DFT results

Formula  Space group  Functional  Formation energy per atom [eV/atom]
NaCl-type SrTe  -  DFT-PBE  -1.75
Sr$_{2}$ZrGeO$_{6}$  I4/m  DFT-r2SCAN  -3.05